Computed values

Formula & Symmetry & Case & Theory & Calculated bandgap energy [eV] \\
\hline
HfZrSSe$_{3}$ & Cm & two-dimensional structure, layer count 2 & HSE06+D3 & 1.28 \\